second intermediate formed during Si–N scission of the Si3N4 model cluster Si(NH₂)₂F-NHSiH₃ by NH₂O⁻ in water, 3 further explicit waters, etchant at 1 mol/L, associative path; at this point: adduct by ωB97M-V/SMD//B3LYP-D4 => Wiberg bond index of the Si–N bond to the leaving group 0.74, central Si atomic charge (IAO) 1.79 e, IAO charge q(N) of the leaving atom -1.18 e, WBI(Si–O, new bond) 0.73
amorphous SiO₂ with a methylated surface, used as a model of SiOCH, having 2.8 Si-CH₃ and 1.4 OH per square nanometer, inhibitor layer of butyl(dimethylamino)dimethylsilane (bound by SiMe2(nBu)(NMe2) + H* → SiC6H15* + C2H7N), 1.45 nm² cell by optB88-vdW//r2SCAN+rVV10 (remark: r2SCAN+rVV10 missed its lab check on layers' densities and losses; another form might fill its gaps; one patch of a glass that a learned potential made; the slab may have a lower form) => saturation coverage θ_sat (filled until no sites remain or further molecules gain over 0.5 eV less than the first) 0.7 molecules per nm²
AlIn₃As₄ (No. 215), Cu dopant on an Al site, an ordered alloy, with the pure elements as reservoirs by rev-vdW-DF2 with HSE06 band edges (remark: not checked against measurements) => midgap formation energy 2.11 eV, most stable charge state with the Fermi level at midgap -1 e
unimolecular decomposition of PH₃(g) to PH₂(g) and H(g) by r2SCAN-D4//ωB97X-D3(BJ) (remark: not checked against measurements) => BDE at 0 K 3.35 eV
CH₃C(O)CHC(CH₂)O adsorbed on the (100) face of CoSi terminated by both cobalt and silicon and already bearing 15.4 silicon adatoms per square nanometer, 1.17 nm² cell by RPBE//rev-vdW-DF2 (remark: the same calculation in rev-vdW-DF2 missed its lab check on clean surfaces; the surface itself rearranges; an adsorbed state may be short-lived) => ΔEf (vs. CH₄(g), H₂O(g), H₂(g)) 6.12 eV, change in E_ads with respect to the pristine surface (positive = less strongly bound) -0.07 eV
(0001) surface of AlN, three quarters of its topmost aluminum atoms capped by NH₂ and the remainder by NH₃, after exchanging 9.0 NH₂ per square nanometer for fluorine, reaction NH2(surface) + 1/2 F2(g) → F(surface) + 1/2 N2(g) + H2(g), 1.00 nm² cell by HSE06//r2SCAN+rVV10 (remark: not checked against measurements; the polar slab has an unscreened field) => average ΔE of reaction over the coverage range from zero to the present coverage -3.23 eV
the reaction C2H4* → CH2CH* + H* on Si-terminated NiSi2(111) by harmonic transition-state theory on rev-vdW-DF2 (remark: this method missed its lab check on barriers) => log10 of the forward rate coefficient in s⁻¹ at 200 °C -0.3, log10 of the forward rate coefficient in s⁻¹ at 300 °C 2.0, log10 of the forward rate coefficient in s⁻¹ at 400 °C 3.6, log10 of the reverse reaction rate per site in s⁻¹ at unit coverages and 300 °C 3.9, log10 of the reactive sticking coefficient at 300 °C -5.5
amorphous In-Zn mixed oxide with a molar In-to-Zn ratio of 2:1, O atom (bonded to 3 In and 1 Zn at 2.05 to 2.28 Å), defect-free, quenched sample 1 by r2SCAN with semicore states (remark: such values missed their lab check; a learned potential made the glass) => ¹⁷O quadrupole coupling C_Q (eQV_zz/h) -3.52 MHz
interstitial Cu in amorphous WN, relaxed from the largest voids, mean over sites by PBEsol on r2SCAN geometries (remark: not checked against measurements; a learned potential made the glass) => solution energy with bulk copper as the reference state 0.65 eV
the reaction SiCl3OC(CH3)(CHC(CH3)(O))* → acac* + SiCl3* on Ru/Si-terminated CsCl-type RuSi(110), acac: acetylacetonate by harmonic transition-state theory on RPBE//rev-vdW-DF2 (remark: DFT didn't follow the whole path) => log10 of the reverse reaction rate per site in s⁻¹ at unit coverages and 300 °C -4.8, log10 of the reactive sticking coefficient at 300 °C -24.4
ferroelectric t-PbTiO₃(001) (P4mm) between (001)-oriented vanadium plates with no voltage across them, 16 cation planes thick, ending in TiO2 below and PbO above, bcc V strained to fit the film, abrupt single-domain model, polarized away from the top interface, planes counted from the interface that the polarization points away from by r2SCAN+rVV10 (remark: not checked against measurements; the electrode is strained by up to 7.9%) => g(EF) for cation layer 1 0.089 per eV per cation, g(EF) for cation layer 2 0.28 per eV per cation, g(EF) for cation layer 3 0.0080 per eV per cation, g(EF) for cation layer 4 0.17 per eV per cation, g(EF) for cation layer 5 0.0025 per eV per cation, g(EF) for cation layer 6 0.18 per eV per cation
amorphous HfO₂ surface with an OH density of 6.7 nm⁻², dichlorobis(cyclopentadienyl)hafnium adsorbed on a full inhibitor layer of butanethiol (bound by BuSH + OH* → C4H9S* + H2O; 3.3 per nm²), less one molecule per cell,, 1.19 nm² cell by r2SCAN+rVV10 (remark: one patch of a glass that a learned potential made) => d_min(C_molecule–H_inhibitor) 2.45 Å, elevation of the precursor's Hf above the highest non-hydrogen atom of the undisturbed layer 1.9 Å, sum of the Bader net atomic charges over the adsorbed molecule 0.00 e
a free-standing (101) film of 6 cation layers cut from tetragonal (P42/nmc) HfO2, indexed on a 3.6 × 3.6 × 5.2 Å cell, bare, doped with 2 Al for Hf and 1 O vacancy per 45 Å² cell, dopants in the second cation layer by r2SCAN+rVV10 (remark: not checked against measurements; the doped film is only metastable) => ECN_av(Al) 5.1, average Al bond length 1.877 Å, mean Bader charge qB of aluminum 2.51 e, Al–Al nearest-neighbour separation 3.00 Å, shortest Al–V_O distance 2.50 Å, mean bond-vector change far from the dopant atoms 0.02 Å
wurtzite ZnO with Mg on 25% of the cation sites, with the dopants filling adjacent basal planes in turn, stress-free, Zn36Mg12O48 cell, single domain by DFT (LDA) (remark: the same calculation in r2SCAN+rVV10 missed its lab check) => piezoelectric charge coefficient (d33) 13.6 pm/V, piezoelectric charge coefficient (d31) -6.3 pm/V, piezoelectric charge coefficient (d15) -12.6 pm/V, effective d33,f of a film clamped by its substrate, along c 6.73 pm/V
disilicon dinitride oxide, O PKA, sinoite structure, axes c < b < a, bonded to 2 Si, 200-atom cell at 0 K, kicked along [0.34 -0.12 -1], 70° from pointing at a bonded neighbour, on a line that passes 0.9 Å from the N atom 3.4 Å ahead, one trajectory after a recoil of 10.9 eV by r2SCAN molecular dynamics => PE at 29.07 fs, referenced to the perfect lattice 9.00 eV, PE at 41.29 fs, referenced to the perfect lattice 9.48 eV, PE at 62.34 fs, referenced to the perfect lattice 9.34 eV, PE at 93.92 fs, referenced to the perfect lattice 8.80 eV, PE at 139.53 fs, referenced to the perfect lattice 8.85 eV, PE at 209.71 fs, referenced to the perfect lattice 8.60 eV
the gas-phase reaction MoO2(Me-amd)2 + NH3 → MoO2(NH2)(Me-amd) + HMe-amd, Me-amd: N,N'-dimethylacetamidinato by transition-state theory on CCSD(T)//PBE0-D3(BJ) (remark: not checked against measurements; the saddle lies below the separated products; the barrier from the reactants' complex may be much higher) => log10 of the pseudo-first-order rate constant in s⁻¹ at 100 Pa of co-reactant and 200 °C -1.9, log10 of the pseudo-first-order rate constant in s⁻¹ at 100 Pa of co-reactant and 300 °C -1.3, log10 of the pseudo-first-order rate constant in s⁻¹ at 100 Pa of co-reactant and 400 °C -0.9